Calculated properties

RhFeBaAs2 (I-4m2)
functional: DFT-PBEsol
density of states within about 0.2 eV of the Fermi level: 0.543 states/eV per atom
shear modulus (Hill average): 46.77 GPa
Young's modulus (Hill average): 118.8 GPa
elastic constant C11: 167.1 GPa
elastic constant C12: 60.88 GPa
elastic constant C13: 58.75 GPa

Hg2CdSe3 (Cmc2_1)
functional: mBEEF
volume: 29.5 Å³/atom

AlGa3Te10 (Cm)
functional: rev-vdW-DF2
energy of mixing from Ga2Te5 and Al2Te5 in the Cmc21 structure: 1.048 meV/atom

In2CrMnO6 (P1), neutral O vacancy (site 1 of 6), 30-atom cell
functional: GW (G0W0@r2SCAN)
calculated widest gap near the Fermi level: 0.785 eV
calculated gap between filled and empty levels: 0.785 eV

SrBa2S3 (P-3m1), La on the Ba site (La_Ba), 1 in every 18 substituted
functional: PBEsol+D3(BJ)
remark: doubtful: it includes the strain energy of another functional's geometry
substitution energy: -0.04 eV

GeSSe (P2_1/c)
functional: DFT (LDA)
remark: doubtful: it includes the strain energy of another functional's geometry
formation energy: -0.29 eV/atom

I (C2), Te substituting for I (site 3 of 4), 1 in 24
functional: r2SCAN0
remark: doubtful
calculated widest gap near the Fermi level: 1.424 eV
experiment: undoped I (Cmce): band gap 1.3 eV

NiTaGe(100) (Pnma), 9.3-Å-thick slab
functional: DFT-HSE06
calculated band gap: 0.00 eV